DFT results

r²SCAN+D4 gives Al3NPAs (P3m1) (-2.4% axial strain in the [0001] direction) (remark: doubtful: the gap is so narrow that the bands may be crossed or inverted) a calculated smallest direct gap of 0.106 eV.
PBEsol gives Ga7AlSb8 (Pmm2) (under biaxial strain of -0.8% in the (001) plane) an energy relative to the unstrained cell of 1.069 meV/atom and a mean in-plane stress, positive in tension of -0.694 GPa.